At the HSE06 level, the (0001) surface of KMo3S3 (space group P63/m) (8.8 Å film) shows a conduction band minimum below the vacuum level of 4.14 eV. According to PBEsol, a niobium-for-hafnium substitution (site 2 of 2) in tetragonal ordered Hf0.8Ti0.2N (space group I4/mmm, no. 139) (1 in 20) has a unit-cell edge length a of 3.148 Å, a c-axis length of 22.26 Å, a ⟨dNN⟩ (dopant site, 6-fold coordination) of 2.243 Å and a volumetric strain based on volume per atom of -0.299 %. According to MACE-MPA-0 (machine-learned potential), trigonal TiCr2Mo3N6 (titanium chromium molybdenum nitride) (space group P-31m, no. 162) has a transverse wave speed cT in a polycrystalline solid of 5.034 km s⁻¹ and a Debye temperature derived from elastic moduli of 791.5 K. At the r²SCAN level, orthorhombic ordered In0.5Al0.5P0.75As0.25 (space group Cmm2, no. 35) shows a bulk modulus B of 76 GPa. According to SevenNet-0 (machine-learned potential), In3PAsSb (space group Imm2) has a heat of formation of -0.16 eV atom⁻¹. At the PBEsol level, orthorhombic TiNiGe2 (titanium nickel germanide) (space group Pmn21, no. 31) shows a cell volume per atom of 14.3 A^3/atom. According to HSEsol, a neutral In-on-Ga antisite (site 2 of 2) in InGa2AlO6 (space group R3) (40-atom cell) has a calculated largest energy gap near the Fermi level of 4.567 eV and a calculated occupied-unoccupied gap of 4.567 eV. According to PBEsol, Zn substituting for Ag in BaIrAgIn2 (space group I4mm) (1 in 5) has an electronic density of states near the Fermi level (within about 0.4 eV) of 0.607 states/eV per atom. According to r²SCAN, rhombohedral CdMg2O3 (cadmium magnesium oxide) (space group R3, no. 146) has a density of 4.364 g/cm3, an average distance from each atom to its closest neighbor of 2.000 Å, a unit-cell edge length a of 5.839 Å, a c-axis length of 16.16 Å and an average distance between Mg and its 4 nearest neighbours of 1.994 Å. According to revTPSS, orthorhombic PdSeS (space group Pca21, no. 29) has a cell volume per atom of 20.8 A^3/atom. At the PBE level, a (001) slab of nickel germanide (NiGe) (about 12 Å thick, with Al for the outermost Ge) shows a work function of 4.02 eV. At the LDA level, a chlorine-for-sulfur substitution in monoclinic HfSSe (space group P21/m, no. 11) (1 in 8) (remark: doubtful: it includes the strain energy of another functional's geometry) shows a substitution energy of -0.28 eV.